| Formula | Symmetry | Functional | Volume [Å³ per atom] |
|---|---|---|---|
| MgNb2O5 | Cmcm | PET-OMAD-S (machine-learned potential) | 13.8 |